Computed values

Formula, Space group, experiment, Method, Remark, Formation energy [eV/atom]
LaPtNAs, "P4/nmm, #129", -, DFT-HSE06, -, -0.88
Ti3Os, "Immm, #71", -, MACE-MPA-0 (machine-learned potential), -, -0.42
Ga3AlN2P2, R3m, -, DFT-r2SCAN, -, -0.39
SrRhGa6, "P4/mmm, #123", -, MS-PBEl, -, -0.48
W5Ag, "Cmmm, #65", -, r²SCAN+D3(BJ)+SOC, -, 0.48
NiHgF6, "R-3, #148", -, r²SCAN+rVV10, -, -1.73
CoRuAu2, I-4m2, -, DFT (LDA), -, 0.43
Cs4AuHCl2, "P2/m, #10", -, PET-MAD-S 1.6 (machine-learned potential), -, -1.25
TiMo3C2N2, "I4/mmm, #139", -, r²SCAN+SOC, doubtful: it includes the strain energy of another functional's geometry, -0.44
Lu4CS2, Cmmm, -, DFT-HSE06, -, -1.39
rubidium sulphide, "P42/mnm, #136", Rb2S (Fm-3m): formation enthalpy -348.3 kJ/mol (298 K), r²SCAN+rVV10, doubtful: it includes the strain energy of another functional's geometry, -1.12
Sc2SbTe, R-3m, -, DFT (LDA), -, -1.20
Ti2TaAl9, "Fmmm, #69", -, r²SCAN+D3(BJ), -, -0.43
Ga7NP6, "R3m, #160", -, PET-OMat-S (machine-learned potential), -, -0.33
Pb4Cd2S3Se3, C2/m, -, MACE-MPA-0 (machine-learned potential), -, -0.52
AgTlTe, "P-6m2, #187", "AgTlTe (Pnma): formation enthalpy -63.6 kJ/mol, or -0.22 eV/atom (298 K, EMF)", DFT-PBEsol, -, -0.13